cubic SrF2 (Fm-3m) | diffusion Monte Carlo on cohesion (with LDA's fixed nodes, against r²SCAN+rVV10) | diffusion Monte Carlo correction to the cohesive energy -0.14 eV atom⁻¹
TiFe10Ni7O24 (C2/m) | r2SCAN meta-GGA | theoretical electronic band gap 0.4 eV
BeLiSbO4 (Pnma) | diffusion Monte Carlo on cohesion (with LDA's fixed nodes) | DMC atomization energy per atom 4.91 eV atom⁻¹
IrRhS3 (P2_1/c) | r²SCAN+rVV10 | net spin moment 0.0 μ_B/atom